DFT results

| formula | space group | theory | a-axis resistivity at 300 K [micro-ohm cm] | c-axis resistivity at 300 K [micro-ohm cm] |
|---|---|---|---|---|
| tetragonal Co2Pd | I4/mmm | PBEsol | 2.8 | 3.4 |